Computed values

Sb ad-cluster of 5 atoms on Mo(110), most stable configuration found, no reaction with the surface | PBEsol (remark: the same calculation in r2SCAN+rVV10 missed its lab check; a much lower form may have been missed; a larger cell may hold a lower, longer shape) | binding energy per atom against isolated adatoms (positive if bound) -0.15 eV | energy to detach one atom as an isolated adatom 0.01 eV | binding energy per atom against free atoms (positive if bound) 4.88 eV | energy to split into adsorbed clusters of 3 and 2 atoms -0.27 eV
ferroelectric lithium niobate, point defect Sn(Nb) | DD-RSH-CAM (remark: a charge may not be stable; this method missed its lab check) | highest stable charge 3 e | lowest stable charge -2 e
gaseous MoF5(NH2), name: amidopentafluoromolybdenum | CCSD(T)//ωB97X-D3(BJ) (remark: not checked against measurements; a large triples correction) | anion vertical detachment energy 3.97 eV
O/TiN(111) (1 ML in bulk-continuation N sites, 1/3 of the O present as OH), C atom (in C5H9N2, which has no bond to the surface; bonded to H, C and N; one of 2 alike) of reacted 1,3-dimethylimidazol-2-ylidene (turned into C5H9N2 (with H from the slab, with no bond to the surface)), surface concentration Γ = 1.08 nm⁻² | r2SCAN on r2SCAN+rVV10 geometries (remark: an idealized termination; other products may be lower) | Bader charge of C (ground state) 0.37 e
a free-standing (210) film of 9 cation layers cut from rock salt (Fm-3m) MgO, bare | HSE06 on r2SCAN+rVV10 geometries (remark: not checked against measurements; the k-mesh can miss a band edge) | ionisation energy (mean of both faces) 6.22 eV | electron affinity (mean of both faces) 1.61 eV | calculated band gap (counting any surface states) 4.6 eV
amorphous InGaZnO4 of low density (5.24 g/cm³), O atom (bonded to 3 In and 1 Zn; 3.85 Å from the defect) at interstitial H (charge -1; as a hydroxyl; nearest metals Ga at 2.3 Å, Zn at 2.6 Å, Ga at 2.7 Å, Ga at 3.0 Å and In at 3.6 Å) | HSE06 on r2SCAN geometries (remark: such values missed their lab check; a learned potential made the glass; metals trap two of the electrons, and in HSE06 such forms are almost never as stable as charge +1) | quadrupole coupling C_Q of ¹⁷O 4.25 MHz
heavily Sn-doped Si3Ge (P-4m2) with 0.694% substitution on the Si sublattice (2.5×10²⁰ cm⁻³), ordered alloy, periodic array of neutral dopants, site beside 2 Si and 2 Ge, at the undoped r2SCAN lattice, site symmetry mm2, no spin-orbit coupling | TASK on r2SCAN geometries (remark: not checked against measurements; another form is close in energy, and other methods may prefer it) | band velocity relative to the undoped band's (corrected for the array's band folding, conduction band, at the level that one electron per dopant would reach) 1 | spectral weight kept by the unfolded band (conduction band, at the level that one electron per dopant would reach) 99 % | share of the band on Sn (conduction band, at the level that one electron per dopant would reach) 0.5 % | share of the band on the replaced atom before doping (conduction band, at the level that one electron per dopant would reach) 0.5 %
gaseous RuF(OH), name: fluoro(hydroxo)ruthenium | ωB97M-V//ωB97X-D3(BJ) | Ru 4d share of the orbital emptied by vertical ionization 47 % | Ru 5s share of the orbital emptied by vertical ionization 30 % | O 2p share of the orbital emptied by vertical ionization 11 % | F 2p share of the orbital emptied by vertical ionization 6 % | share of the orbital emptied by vertical ionization that lies outside the free atoms' occupied shells 5 % | root-mean-square radius of the orbital emptied by vertical ionization 1.4 Å